Simulation summary

formula  system  method  remark  core-level Al 2p binding-energy shift (relative to the perfect crystal) [eV]
sapphire (aluminium oxide)  complex of an O-site vacancy and a H interstitial defect, charge -1, atom: Al with 1 H at 1.53 Å and 5 O at 1.87 to 2.01 Å, 1.5 Å from the defect  HSE06 ΔSCF on r2SCAN geometries  such values missed their lab check, which had only other elements  -1.20